First-principles data

AlAs, Zr incorporated on the Al sublattice by r2SCAN with HSE06 band edges + a polaron self-interaction correction (remark: such peaks were too low in GaN; this method missed its lab check on levels) → peak photon energy emitted if hole capture by the 0 charge state is radiative 1.33 eV
2H-WS2 (P63/mmc), Sn on S's site by r2SCAN+rVV10 with HSE06 band edges (remark: such peaks were too low in GaN) → emission peak energy for radiative electron capture in charge state 0 0.75 eV